DFT results

PBE0-D3(BJ)//ωB97X-D3(BJ) predicts that the gas-phase reaction Hf(CH3O)(MeCp)2(CH3) + cyclo[CH2SiH2CH2SiH2] → Hf(CH2SiH2CH2SiH2(cyclo[CHCHCHCHC(CH3)]))(CH3O)(MeCp)(CH3) (second reactant: a molecular model of a carbosilane ring of two Si; surface modeled: a low-k organosilicate) (remark: not checked against measurements; another of the model's groups binds in the highest saddle, which may lie too low) has a ΔH‡(298 K) relative to separated reactants on the singlet surface of 185.5 kJ/mol.
ωB97M-V//ωB97X-D3(BJ) predicts that the protolytic ligand substitution of ZrCl₄(g) with (CH₃)₂NNH₂(g) that produces Zr(CH₃N(CH₃)NH)Cl₃(g) and releases HCl(g) (remark: this method missed its lab check on activation energies) has a ΔH‡(298 K) relative to separated reactants on the singlet surface of 5.4 kJ/mol.